Computed values

Q: What does RPBE//r²SCAN+rVV10 give for the reaction O-MoCl4* + H2O + H2O → O-MoCl3(OH)* + HCl + H2O (co-reactant's ligand exchange; following O-H* + MoCl5 → O-MoCl4* + HCl; the grafted Mo is bonded to one O of the surface) on hydroxylated α-cristobalite SiO2(101) with 4.9 single silanols per nm² (1.63 nm² cell) (remark: not checked against measurements)?
A: The E_coads of both molecules before reaction, negative = bound is -0.55 eV, the energy of reaction between isolated reactants and isolated products is 0.05 eV, the pre-desorption reaction energy, from separated reactants to adsorbed products is 0.16 eV and the combined desorption energy of both gas-phase products is -0.11 eV.